DFT results

compound  symmetry  method  remark  result
sodium tetrathiovanadate  P-42_1c  r²SCAN shifted to the HSE06 gap  -  long-wavelength refractive index 2.30; high-frequency relative permittivity 5.30; n at 589 nm 2.61; Δn (long-wavelength limit) 0.018; birefringence value (Δn) at λ = 589 nm 0.055; optical absorption edge at 1 μm⁻¹ (direct transitions only) 2.55 eV
Ru2V5  C2/m  DFT-r2SCAN  -  average Bader volume per V atom 11.0 Å³; average Bader volume per Ru atom 18.5 Å³
metavariscite AlPO4·2H2O  -  DFT-r2SCAN  -  occupation n_2p per O atom 5.1; normalized first moment of the occupied O 2p projected density of states about the VBM -3.16 eV
Au5Cu  Cmmm  DFT-r2SCAN  -  average Bader volume per Cu atom 11.4 Å³; average Bader volume per Au atom 17.7 Å³
Cm(HF)(BF4)2F  P2_1/m  r²SCAN shifted to the HSE06 gap  -  long-wavelength refractive index 1.40; high-frequency relative permittivity 1.97; n at 589 nm 1.41; Δn (long-wavelength limit) 0.008; birefringence value (Δn) at λ = 589 nm 0.008; V_d 130
ScVO2(SeO3)2  P21/c  DFT-r2SCAN  -  ratio of bulk modulus to shear modulus 1.53; longitudinal wave velocity 4.67 km/s; transverse elastic wave velocity v_t 2.76 km/s; mean sound velocity v_m 3.06 km/s; Θ_D 372 K; minimum lattice contribution to the thermal conductivity 0.95 W/(m K)
SrCaHf2O6  Pmc21  DFT-r2SCAN  -  compression modulus 167 GPa
CsNiPu2S4  Cmcm  DFT-r2SCAN  -  average Bader volume per Cs atom 33.7 Å³; average Bader volume per Ni atom 13.3 Å³; average Bader volume per Pu atom 20.9 Å³; average Bader volume per S atom 27.8 Å³
CdTl2F8  C2/m  DFT-r2SCAN  -  calculated direct band gap 2.36 eV; calculated band gap including spin-orbit coupling 2.35 eV
BaNi3Sn2  P63/mmc  DFT-r2SCAN  -  real permittivity ε′ at 633 nm -0.72; dielectric loss factor ε″ at 633 nm wavelength 10
Ac2AgAu3  Pmm2  DFT-r2SCAN  -  bare conduction-electron plasma energy E_p 4.93 eV; minimum unscreened plasma energy over polarizations 4.03 eV; energy of the lowest-lying plasmon 11.84 eV; plasmonic figure of merit −ε′/ε″ at 633 nm 1.4; opaque-surface solar absorptance α_sol 31 %; visible light transmittance of a 10 nm film 45 %
RbCsB2Br8  P-3  r²SCAN+rVV10  -  cell volume per atom 32.5 Å^3/atom
AuPt2Ru  R-3m  DFT-r2SCAN  -  absorptive part of the interband relative permittivity at 3 eV 13; absorptive part of the interband relative permittivity at 5 eV 5.0
Pt2RhCaB  P4/mmm  DFT-r2SCAN  -  Ca 3d contribution to N(E_F) in states per eV per Ca atom 0.015; Rh 4d contribution to N(E_F) in states per eV per Rh atom 0.068; Pt 5d contribution to N(E_F) in states per eV per Pt atom 0.10; B 2p contribution to N(E_F) in states per eV per B atom 0.063
IrRuHfMg  F-43m  DFT-r2SCAN  metallic, and in good metals electrons carry most of the heat  ratio of bulk modulus to shear modulus 2.12; longitudinal wave velocity 4.84 km/s; transverse elastic wave velocity v_t 2.61 km/s; mean sound velocity v_m 2.91 km/s; Θ_D 345 K; minimum lattice contribution to the thermal conductivity 0.89 W/(m K)
C13H12Br2N2OZn  P-1  r²SCAN+rVV10  -  E(VB) − E(VB−1) 0.01 eV
V3BO6  Pnma  r²SCAN+U shifted to the HSE06 gap  -  refractive index n along [100] at λ = 589 nm 2.37; index of refraction along b at a wavelength of 589 nm 2.59; refractive index at 589 nm for light polarized along c 2.27
CrNbP  Pnma  DFT-r2SCAN  -  slope of ln(magnetic moment) vs. ln(volume) 2.05; bulk modulus B 211 GPa
Zr2HfYN4  R3m  DFT-r2SCAN  -  Fermi-level density of states g(E_F) in the presence of SOC 0.29 per eV per atom; cohesion energy calculated with SO coupling 7.00 eV atom⁻¹
MoNbHf  I4mm  DFT-r2SCAN  -  reflectance at 450 nm 56 %; reflectance at 550 nm 57 %; reflectance at 633 nm 57 %; reflectance at 650 nm 56 %
GaScAg2Se4  I-4  r²SCAN+rVV10  -  calculated derivative of the smallest direct gap with respect to ln V -2.16 eV; bulk modulus B 57.8 GPa
AlAuCe  Pnma  DFT-r2SCAN  -  average Ce Bader charge 1.44 e; average Au Bader charge -2.43 e; average Al Bader charge 0.99 e
V2Mn2MgO8  Amm2  r²SCAN+U  -  shear modulus μ 42.0 GPa; Young's modulus E 111 GPa; negative ratio of transverse to axial strain 0.32; mass density 3.74 g/cc; bulk modulus B 102 GPa; A_U 0.29
Y4Te3Se  R-3m  r²SCAN+rVV10  -  real permittivity ε′ at 633 nm -3.0; dielectric loss factor ε″ at 633 nm wavelength 3.4